Computed values

Task: estimate the optB88-vdW result for Ta substituting for Nb in NbMo7 (space group R-3m) (1 in 4) (remark: doubtful: it includes the strain energy of another functional's geometry).
Answer: substitutional energy -0.15 eV